formula & system & theory & remark & net spin on the atom (in its Voronoi cell) [electrons] \\
\hline
ferroelectric orthorhombic hafnium oxide & C–C defect pair (C$_{\mathrm{O}}$–C$_{\mathrm{O}}$), charge +1, spin 1/2, on the O site with 4 Hf at a mean 2.18 Å and the O site with 4 Hf at a mean 2.18 Å, about C1 symmetry, nucleus: Hf with 5 O at 2.03 to 2.22 Å and 2 C at 2.23 to 2.26 Å, 2.23 Å from the atom with the most spin & r2SCAN on HSE06 geometries & the electron may be partly the host's own & 0.119 \\